{"formula": "tetragonal (P42/nmc) ZrO2 with Lu on 6.25% of the cation sites and compensating vacancies on 1.56% of the O sites", "case": "clamped to the polar phase's (111) plane at 0% biaxial strain, in its own lowest orientation, one quasi-random Zr30Lu2O63 cell", "xc": "HSE06 on r²SCAN+rVV10 geometries", "remark": "not checked against measurements", "calculated energy gap (counting any defect levels) [eV]": 5.6}
{"formula": "Pd2Si", "sg": "P-62m", "case": "jump of one host Pd atom into a neighboring Pd vacancy, 2.85 Å jump with fractional vector 0.26, 0.39, 0.5, from the 3f Pd site to the 3g Pd site", "xc": "LAK + a wind-force scattering model", "remark": "the same calculation in r2SCAN missed its lab check; the crystal distorts easily, so it may depend on the cell; may depend on the cell's size; another atom leaves its site on the way; its sign is often wrong in transition metals", "wind effective charge–resistivity product K for current along the hop direction (negative if the atom is pushed with the electrons) [μΩ-cm]": -62}
{"formula": "an isolated pair of neutral Cu and Os atoms", "case": "lowest electronic state found, relative to the separate atoms", "xc": "scalar-relativistic r²SCAN", "remark": "not checked against measurements; lacks spin-orbit coupling, which matters here", "interaction energy at a separation of 1.6 Å [eV]": 7.079, "interaction energy at a separation of 1.8 Å [eV]": 1.093, "interaction energy at a separation of 2 Å [eV]": -1.272, "interaction energy at a separation of 2.2 Å [eV]": -1.983}
{"formula": "gas-phase reaction W(PF3)6 → W(PF3)5 + PF3", "xc": "ωB97M-V//PBE0-D3(BJ) in PySCF", "remark": "this method missed its lab check", "reaction enthalpy for bond cleavage at 298 K [kJ mol⁻¹]": 200.6}
{"formula": "zinc monoxide", "case": "(Al_Zn + Va_Zn) complex, charge +1, spin 1, about Cs symmetry, nucleus: O with 3 Zn at 1.89 to 1.91 Å, 3.47 Å from the atom with the most spin", "xc": "HSE06 hybrid DFT", "isotropic ¹⁷O hyperfine constant A_iso [MHz]": -4.60, "¹⁷O anisotropic hfi parameter (A∥ − a)/2 [MHz]": -3.72, "¹⁷O quadrupole coupling constant [MHz]": 2.68, "asymmetry parameter η": 0.07, "∫(ρ↑ − ρ↓) dV over the atom's Voronoi cell [electrons]": 0.047, "s-projected spin magnetization within the atom's PAW sphere [electrons]": 0.002}
{"formula": "m-hafnium dioxide", "case": "Sr_Hf defect, in its lowest form at each charge", "xc": "HSE06 hybrid DFT", "remark": "not checked against measurements", "lowest principal elastic dipole moment at charge -2 and EF = Ev (positive sign: defect expands the lattice) [eV]": 12.7, "intermediate principal value of the elastic dipole tensor (positive = expansive) for charge state -2, Fermi level at the VBM [eV]": 18.4, "elastic dipole tensor, max. principal value (q = -2, EF at VBM, > 0 for expansion) [eV]": 26.7}
{"formula": "amorphous In-Ga-Zn oxide (In:Ga:Zn = 2:3:1)", "case": "O atom (bonded to 2 In and 1 Ga; 2.57 Å from the defect) at an O vacancy holding two H (charge 0; as two H on metals; the missing O was bonded to 1 In and 2 Ga; nearest metals Ga at 1.8 Å, In at 2.1 Å, Ga at 2.5 Å, Zn at 3.3 Å and Ga at 3.4 Å)", "xc": "r2SCAN meta-GGA", "remark": "not checked against measurements; a learned potential made the glass; with the core hole its sign may differ", "initial-state O 1s binding energy relative to the average for oxygen in the defect-free film [eV]": -0.65, "O 1s binding energy shift in the initial-state approximation, relative to the same atom without the defect [eV]": 0.03}
{"formula": "ruthenium monosilicide", "sg": "Pm-3m, cubic", "case": "randomly located ruthenium vacancy defects (V_Ru), 11.8 per 100 lattice sites, or 24% of the Ru sites", "xc": "r²SCAN on PBEsol geometries", "estimated relative weight of Si states in the Fermi-level PDOS [%]": 19, "estimated relative weight of Ru states in the Fermi-level PDOS [%]": 80}